{"compound": "V_O + 2 F near the amorphous SiO2/amorphous InGaZnO4 interface, model 2", "system": "distance from interface 2 into the amorphous SiO2: 1.8 Å", "method": "DFT-r2SCAN", "remark": "one site in one model; not checked against measurements", "interstitial-F binding energy (positive if bound) relative to 2 separate F_i 5.4 Å into amorphous SiO2, Fermi energy at the a-InGaZnO4 VBM [eV]": 2.99, "dissociation energy into 2 separate interstitial F atoms 5.4 Å into amorphous SiO2 (positive if bound), Fermi level at midgap in amorphous InGaZnO4 [eV]": 4.50, "Eb (positive = bound) vs. 2 isolated interstitial F atoms 5.4 Å into a-SiO2, EF at the CBM of a-InGaZnO4 [eV]": 5.38}